Relaxed structures from a DFT study of the aqueous equilibrium [Ga(H2O)6]³⁺ + C7H4O3²⁻ ⇌ [Ga(C7H4O3)(H2O)4]⁺ + 2 H2O; ligand, in any protonation state: salicylate

They can include metastable forms and fragments. Learned potentials proposed many of the starting structures.

A dissolved species (7 C, 1 Ga, 12 H and 7 O atoms, charge +1, singlet), relaxed in B3LYP-D4 in a continuum of water:
27
pbc="F F F"
Ga -0.07 -0.432 1.48
O -0.784 -0.702 -0.234
C -0.411 -0.024 -1.32
C -0.889 -0.504 -2.561
C -0.569 0.125 -3.756
C 0.249 1.267 -3.757
C 0.721 1.755 -2.547
C 0.413 1.14 -1.313
C 0.97 1.781 -0.083
O 0.785 1.22 1.086
O 1.606 2.842 -0.154
H -1.523 -1.394 -2.548
H -0.956 -0.276 -4.697
H 0.508 1.766 -4.693
H 1.354 2.643 -2.529
O -1.77 0.513 2.156
O -0.808 -2.239 2.064
O 0.504 -0.264 3.432
O 1.67 -1.467 1.08
H -2.459 0.587 1.472
H 2.482 -0.938 1.168
H -1.268 -2.265 2.921
H 1.143 -0.933 3.738
H 1.82 -2.283 1.588
H 0.893 0.601 3.653
H -1.407 -2.652 1.417
H -2.204 0.132 2.938

A dissolved species (7 C, 1 Ga, 12 H and 7 O atoms, charge +1, singlet), relaxed in B3LYP-D4 in a continuum of water:
27
pbc="F F F"
Ga -0.167 -2.337 -0.003
O 0.988 1.541 -2.427
C 0.642 2.21 -1.309
C 0.748 3.609 -1.318
C 0.401 4.342 -0.188
C -0.059 3.704 0.977
C -0.167 2.321 0.995
C 0.179 1.554 -0.138
C 0.057 0.101 -0.101
O 0.377 -0.627 -1.108
O -0.376 -0.535 0.922
H 1.104 4.102 -2.225
H 0.49 5.432 -0.212
H -0.328 4.29 1.858
H -0.523 1.803 1.887
O 1.737 -2.418 0.779
O 0.228 -3.769 -1.08
O -2.099 -2.106 -0.715
O -0.923 -3.285 1.628
H 2.113 -3.313 0.836
H -2.65 -1.458 -0.241
H -0.488 -4.126 1.855
H -0.45 -3.918 -1.754
H 0.866 0.575 -2.267
H 1.863 -2.01 1.653
H -2.62 -2.927 -0.749
H -0.943 -2.757 2.446

A dissolved species (7 C, 1 Ga, 14 H and 8 O atoms, charge +1, singlet), relaxed in B3LYP-D4 in a continuum of water:
30
pbc="F F F"
Ga -0.506 -1.094 1.896
O -1.398 1.039 -1.648
C -0.189 1.206 -2.227
C -0.136 1.921 -3.435
C 1.08 2.124 -4.079
C 2.271 1.618 -3.534
C 2.223 0.909 -2.34
C 1.007 0.689 -1.664
C 1.023 -0.074 -0.386
O -0.149 -0.214 0.191
O 2.066 -0.537 0.09
H -1.068 2.31 -3.852
H 1.103 2.684 -5.018
H 3.224 1.779 -4.042
H 3.138 0.508 -1.9
O -2.167 0.13 2
O -1.327 -1.878 3.622
O 0.372 0.469 2.942
O -1.779 -2.413 0.921
O 0.93 -2.248 2.102
H 1.181 0.19 3.406
H -1.566 -3.347 1.09
H -0.659 -2.225 4.239
H -2.159 0.869 1.367
H 1.613 -1.924 1.487
H -1.248 0.526 -0.814
H -3.021 -0.32 1.878
H -1.769 -2.309 -0.046
H -0.182 0.914 3.607
H -1.909 -1.302 4.147

A dissolved species (7 C, 1 Ga, 10 H and 6 O atoms, charge +1, singlet), relaxed in B3LYP-D4 in a continuum of water:
24
pbc="F F F"
Ga -0.503 -1.134 -1.541
O -0.717 0.539 -0.764
C -0.357 0.964 0.44
C -0.658 2.305 0.765
C -0.316 2.839 1.998
C 0.342 2.056 2.967
C 0.647 0.74 2.674
C 0.31 0.167 1.421
C 0.643 -1.22 1.161
O 0.389 -1.839 0.099
O 1.259 -1.869 2.128
H -1.169 2.908 0.012
H -0.564 3.88 2.218
H 0.608 2.482 3.936
H 1.154 0.12 3.414
O 1.267 -1.323 -2.427
O -1.162 -0.236 -3.28
O -1.639 -2.553 -1.65
H -1.116 -0.769 -4.092
H -2.248 -2.478 -2.399
H 1.277 -1.442 -3.393
H -0.765 0.627 -3.494
H 1.885 -1.973 -2.047
H 1.434 -2.791 1.856

A dissolved species (7 C, 1 Ga, 14 H and 8 O atoms, charge +1, singlet), relaxed in B3LYP-D4 in a continuum of water:
30
pbc="F F F"
Ga -0.502 -1.095 1.899
O -1.367 1.139 -1.562
C -0.171 1.256 -2.182
C -0.122 2.001 -3.371
C 1.08 2.156 -4.054
C 2.26 1.57 -3.567
C 2.215 0.833 -2.39
C 1.014 0.659 -1.676
C 1.033 -0.134 -0.417
O -0.13 -0.249 0.181
O 2.072 -0.641 0.024
H -1.044 2.452 -3.743
H 1.1 2.74 -4.978
H 3.202 1.693 -4.106
H 3.122 0.372 -1.995
O -2.213 0.071 1.931
O -1.348 -1.865 3.615
O 0.277 0.534 2.926
O -1.718 -2.458 0.919
O 0.976 -2.18 2.168
H 1.121 0.318 3.358
H -1.689 -3.357 1.289
H -0.697 -2.168 4.271
H -2.129 0.925 1.472
H 1.634 -1.882 1.514
H -1.217 0.589 -0.752
H -2.992 -0.364 1.543
H -1.508 -2.548 -0.027
H -0.286 0.926 3.616
H -1.973 -1.293 4.093

A dissolved species with 12 outer waters (7 C, 1 Ga, 36 H and 19 O atoms, charge +1, singlet), relaxed in B3LYP-D4 in a continuum of water:
63
pbc="F F F"
Ga 0.167 -0.753 -0.154
O -0.309 -0.9 -2.02
C -0.485 0.126 -2.854
C -1.201 -0.121 -4.048
C -1.431 0.885 -4.978
C -0.952 2.185 -4.754
C -0.234 2.443 -3.594
C 0.018 1.442 -2.632
C 0.819 1.812 -1.438
O 0.905 1.007 -0.441
O 1.421 2.916 -1.387
H -1.574 -1.132 -4.224
H -1.994 0.656 -5.887
H -1.138 2.981 -5.478
H 0.149 3.446 -3.403
O -1.689 0.023 0.283
O -0.474 -2.623 0.21
O 0.54 -0.487 1.777
O 2.011 -1.531 -0.425
H -2.432 -0.279 -0.318
H 2.718 -0.859 -0.204
H -0.909 -2.777 1.097
H 0.857 -1.187 2.402
H 2.21 -2.326 0.148
H 0.691 0.437 2.125
H -1.093 -2.955 -0.489
H -1.987 -0.158 1.216
O 2.895 2.73 0.914
H 3.497 3.481 1.023
H 2.384 2.901 0.078
O -0.894 0.981 4.543
H -0.192 1.384 3.99
H -0.425 0.403 5.165
O 3.007 3.829 -3.456
H 3.858 3.989 -3.022
H 2.418 3.51 -2.734
O 0.752 2.044 2.546
H 0.013 2.387 1.983
H 1.573 2.356 2.099
O 1.089 -2.621 3.292
H 0.141 -2.892 3.254
H 1.338 -2.601 4.228
O 2.613 -3.556 1.207
H 2.086 -3.333 2.01
H 2.282 -4.418 0.913
O -2.458 -0.429 2.83
H -3.382 -0.231 3.044
H -1.906 0.088 3.477
O 3.927 0.241 0.206
H 4.472 -0.086 0.938
H 3.597 1.123 0.504
O -1.336 2.765 0.898
H -1.528 1.862 0.567
H -2.138 3.033 1.371
O -3.639 -0.85 -1.308
H -4.436 -1.085 -0.808
H -3.259 -1.706 -1.61
O -1.991 -2.958 -1.986
H -1.342 -2.259 -2.263
H -1.952 -3.661 -2.651
O -1.521 -2.953 2.634
H -2.172 -3.651 2.8
H -1.977 -2.087 2.796

A dissolved species with 12 outer waters (7 C, 1 Ga, 38 H and 20 O atoms, charge +1, singlet), relaxed in B3LYP-D4 in a continuum of water:
66
pbc="F F F"
Ga 0.495 -0.837 0.434
O -0.388 1.529 -2.656
C 0.616 1.451 -3.57
C 0.445 2.106 -4.796
C 1.444 2.047 -5.765
C 2.627 1.33 -5.528
C 2.795 0.674 -4.313
C 1.805 0.721 -3.315
C 2.011 -0.011 -2.031
O 1.111 0.234 -1.123
O 2.962 -0.789 -1.858
H -0.481 2.658 -4.971
H 1.299 2.565 -6.716
H 3.408 1.287 -6.29
H 3.707 0.109 -4.112
O -1.176 0.22 0.224
O -0.406 -1.769 1.984
O 1.192 0.659 1.68
O -0.286 -2.146 -0.897
O 2.094 -1.85 0.636
H 1.959 0.314 2.2
H -0.57 -3.038 -0.548
H 0.193 -2.104 2.709
H -1.362 1.123 0.609
H 2.617 -1.683 -0.173
H -0.051 1.051 -1.843
H -2.039 -0.247 0.087
H -0.969 -1.795 -1.531
H 0.55 1.032 2.353
H -1.128 -1.248 2.422
O -0.482 3.796 -0.965
H -0.53 3.147 -1.699
H -0.664 4.662 -1.36
O -3.634 -0.797 -0.217
H -4.003 -0.143 0.423
H -3.807 -1.669 0.17
O 3.098 -0.902 2.847
H 4.059 -0.802 2.911
H 2.903 -1.339 1.961
O -0.744 -4.563 0.113
H -1.485 -4.597 0.737
H 0.075 -4.561 0.679
O -2.325 -0.328 3.268
H -3.045 0.12 2.761
H -2.751 -0.755 4.027
O -1.797 2.621 1.138
H -1.356 3.182 0.458
H -1.26 2.649 1.956
O 1.277 -2.67 3.864
H 1.008 -2.556 4.788
H 2.032 -2.051 3.721
O -0.517 1.699 3.413
H -1.184 0.982 3.551
H -0.181 1.941 4.29
O 1.603 -4.342 1.474
H 1.451 -4.136 2.413
H 1.836 -3.449 1.093
O -2.077 -1.025 -2.596
H -2.765 -0.836 -1.927
H -1.664 -0.161 -2.777
O 1.928 3.124 0.385
H 1.694 2.261 0.78
H 1.121 3.397 -0.098
O -4.05 1.118 1.677
H -4.84 1.576 2
H -3.396 1.816 1.444

A dissolved species (7 C, 1 Ga, 14 H and 8 O atoms, charge +1, singlet), relaxed in B3LYP-D4 in a continuum of water:
30
pbc="F F F"
Ga -0.813 1.326 1.684
O -0.61 -2.76 -2.356
C 0.561 -2.09 -2.399
C 1.52 -2.493 -3.343
C 2.741 -1.831 -3.423
C 3.034 -0.756 -2.568
C 2.088 -0.354 -1.633
C 0.843 -1.005 -1.529
C -0.155 -0.562 -0.53
O 0.155 0.427 0.224
O -1.268 -1.163 -0.455
H 1.285 -3.33 -4.004
H 3.478 -2.156 -4.163
H 3.994 -0.241 -2.637
H 2.297 0.479 -0.961
O 0.54 2.511 2.135
O -0.171 -0.142 3.017
O -1.971 2.195 3.177
O -2.449 0.197 1.346
O -1.693 2.608 0.311
H -2.616 1.623 3.628
H 0.345 0.216 3.76
H 1.33 2.348 1.601
H -2.807 -0.294 2.104
H -1.388 3.528 0.395
H -1.156 -2.342 -1.64
H -0.85 -0.717 3.41
H -2.665 2.641 0.325
H -2.157 -0.477 0.644
H -1.443 2.613 3.879

A dissolved species (7 C, 1 Ga, 12 H and 7 O atoms, charge +1, singlet), relaxed in B3LYP-D4 in a continuum of water:
27
pbc="F F F"
Ga -1.107 0.484 0.996
O 0.678 -0.084 0.86
C 1.273 -0.427 -0.282
C 2.677 -0.596 -0.239
C 3.401 -0.956 -1.367
C 2.745 -1.164 -2.592
C 1.367 -1.01 -2.65
C 0.6 -0.644 -1.521
C -0.876 -0.528 -1.715
O -1.633 -0.099 -0.736
O -1.398 -0.834 -2.797
H 3.177 -0.43 0.718
H 4.485 -1.074 -1.297
H 3.308 -1.445 -3.485
H 0.841 -1.172 -3.592
O -2.995 1.177 1.377
O -0.691 2.389 0.332
O -0.682 1.186 2.856
O -1.813 -1.244 1.868
H -3.684 0.491 1.413
H -1.374 -1.497 2.699
H -1.374 1.088 3.534
H -0.979 3.127 0.897
H 0.141 0.841 3.243
H -1.752 -2.019 1.283
H -3.318 1.857 0.761
H -1.018 2.584 -0.563

A dissolved species (7 C, 1 Ga, 12 H and 7 O atoms, charge +1, singlet), relaxed in B3LYP-D4 in a continuum of water:
27
pbc="F F F"
Ga -0.522 2.107 0.727
O 2.3 -1.452 -0.345
C 1.178 -2.122 -0.677
C 1.312 -3.438 -1.146
C 0.184 -4.171 -1.501
C -1.103 -3.615 -1.398
C -1.245 -2.315 -0.935
C -0.117 -1.55 -0.569
C -0.291 -0.185 -0.086
O -1.424 0.381 0.035
O 0.724 0.537 0.251
H 2.313 -3.867 -1.225
H 0.306 -5.195 -1.864
H -1.981 -4.199 -1.679
H -2.233 -1.861 -0.846
O 1.051 3.279 1.261
O -0.483 1.349 2.645
O -2.015 3.147 0.987
O -0.198 2.743 -1.212
H 1.172 4.088 0.732
H -0.507 3.646 -1.399
H 0.378 1.047 2.983
H -1.784 4.022 1.331
H 2.05 -0.55 -0.037
H 1.082 3.551 2.195
H 0.712 2.685 -1.551
H -0.857 1.939 3.322

A dissolved species (7 C, 1 Ga, 14 H and 8 O atoms, charge +1, singlet), relaxed in B3LYP-D4 in a continuum of water:
30
pbc="F F F"
Ga 1.224 -1.853 -0.454
O -1.676 3.047 -1.189
C -1.728 2.741 0.124
C -2.418 3.614 0.981
C -2.499 3.337 2.342
C -1.896 2.187 2.879
C -1.211 1.322 2.035
C -1.113 1.576 0.653
C -0.381 0.644 -0.233
O 0.167 -0.383 0.304
O -0.32 0.887 -1.475
H -2.884 4.505 0.555
H -3.041 4.025 2.996
H -1.965 1.976 3.948
H -0.736 0.424 2.433
O 2.479 -3.205 -1.437
O 1.333 -2.743 1.169
O 1.105 -1.055 -2.314
O -0.484 -2.86 -1.06
O 2.922 -0.705 -0.107
H 2.685 -4.017 -0.944
H -0.533 -3.111 -1.999
H 1.962 -0.785 -2.685
H 2.856 0.22 -0.399
H 1.493 -3.692 1.063
H 3.744 -1.051 -0.497
H -1.16 2.325 -1.634
H 2.191 -3.491 -2.321
H -0.671 -3.666 -0.549
H 0.554 -0.213 -2.185

A dissolved species with 12 outer waters (7 C, 1 Ga, 36 H and 19 O atoms, charge +1, singlet), relaxed in B3LYP-D4 in a continuum of water:
63
pbc="F F F"
Ga -0.438 -0.131 0.169
O 1.434 -0.523 -0.123
C 1.875 -1.465 -0.967
C 3.208 -1.901 -0.801
C 3.766 -2.861 -1.636
C 3.007 -3.419 -2.677
C 1.7 -2.988 -2.861
C 1.103 -2.019 -2.026
C -0.302 -1.622 -2.34
O -1.002 -0.95 -1.484
O -0.808 -1.949 -3.435
H 3.792 -1.461 0.01
H 4.799 -3.18 -1.476
H 3.437 -4.177 -3.335
H 1.099 -3.406 -3.67
O -2.395 0.187 0.636
O -0.344 1.609 -0.793
O 0.078 0.838 1.861
O -0.629 -1.93 1.122
H -2.507 0.445 1.587
H -0.245 -2.046 2.032
H -0.664 0.899 2.52
H 0.114 2.417 -0.434
H 0.868 0.434 2.312
H -1.558 -2.275 1.144
H -2.908 0.858 0.081
H -0.928 1.826 -1.574
O -3.795 1.848 -0.826
H -3.947 2.697 -0.383
H -3.196 2.052 -1.592
O -1.983 2.103 -2.807
H -2.148 1.348 -3.43
H -1.87 2.918 -3.352
O 1.155 3.613 0.095
H 0.998 3.855 1.021
H 1.94 3.011 0.112
O -2.483 -0.039 -4.41
H -1.944 -0.783 -4.037
H -3.406 -0.312 -4.292
O 2.285 -0.506 2.562
H 3.063 0.095 2.661
H 2.224 -0.688 1.6
O 4.359 1.273 2.4
H 3.989 1.514 1.516
H 4.264 2.072 2.941
O -1.645 4.388 -4.305
H -2.378 5.017 -4.208
H -0.859 4.888 -4.034
O -1.891 -1.428 4.733
H -1.793 -1.292 5.687
H -1.003 -1.722 4.418
O -3.259 -2.496 0.911
H -3.311 -1.53 0.761
H -3.751 -2.65 1.733
O -2.192 0.78 3.252
H -2.58 1.521 3.74
H -2.153 0.002 3.875
O 3.085 1.668 -0.006
H 2.503 0.869 -0.085
H 3.628 1.676 -0.809
O 0.469 -2.222 3.568
H 1.249 -1.642 3.398
H 0.823 -3.107 3.749

A dissolved species with 12 outer waters (7 C, 1 Ga, 38 H and 20 O atoms, charge +1, singlet), relaxed in B3LYP-D4 in a continuum of water:
66
pbc="F F F"
Ga 0.497 0.596 0.898
O 1.554 -3.485 -2.988
C 2.526 -2.552 -3.134
C 3.431 -2.688 -4.196
C 4.437 -1.742 -4.377
C 4.556 -0.646 -3.507
C 3.654 -0.506 -2.458
C 2.628 -1.447 -2.252
C 1.652 -1.277 -1.148
O 1.737 -0.223 -0.433
O 0.772 -2.171 -0.966
H 3.33 -3.545 -4.866
H 5.139 -1.86 -5.206
H 5.348 0.09 -3.654
H 3.728 0.341 -1.776
O 1.62 2.118 1.11
O 1.415 -0.389 2.451
O -0.869 1.318 2.227
O -0.723 -1.009 0.797
O -0.539 1.421 -0.662
H -1.812 1.16 1.92
H 1.945 0.233 3.016
H 1.942 2.415 0.239
H -0.79 -1.454 1.689
H -0.903 2.327 -0.454
H 1.056 -3.237 -2.156
H 0.752 -0.858 3.013
H -1.329 0.882 -0.954
H -0.279 -1.642 0.162
H -0.76 2.286 2.37
O 0.003 3.917 2.135
H 0.765 3.372 1.774
H 0.367 4.555 2.765
O -3.324 0.806 1.372
H -3.721 1.702 1.231
H -3.184 0.446 0.467
O -0.75 -1.795 3.327
H -0.744 -2.753 3.563
H -1.642 -1.441 3.571
O -2.407 -2.447 -2.135
H -3.249 -2.875 -2.351
H -1.858 -2.533 -2.954
O -0.628 -4.479 3.915
H -0.678 -4.678 4.864
H -1.36 -4.983 3.523
O 2.937 1.627 3.375
H 2.569 2.197 4.067
H 2.569 1.98 2.52
O -0.838 -2.74 -4.383
H 0.032 -3.034 -4.044
H -0.659 -1.894 -4.82
O 1.844 2.727 -1.766
H 1.002 2.241 -1.686
H 1.58 3.638 -1.963
O -3.273 -0.773 3.674
H -3.388 -0.169 4.423
H -3.373 -0.208 2.874
O -4.122 3.35 0.791
H -4.329 3.928 1.541
H -3.227 3.631 0.485
O -1.542 3.848 -0.056
H -0.993 4.081 0.735
H -1.38 4.543 -0.712
O -2.755 0.081 -1.281
H -3.32 0.527 -1.929
H -2.639 -0.851 -1.615
